{"compound": "AgZn", "space_group": "P4/mmm, no. 123", "system": "+4.5% shear strain between [110] and [001]", "method": "TPSS", "density of states within about 0.2 eV of the Fermi energy [states/eV per atom]": 0.243, "average electron speed at the Fermi level [10⁵ m/s]": 14.31, "elastic strain energy [meV per atom]": 6.578, "shearing stress [GPa]": 3.111}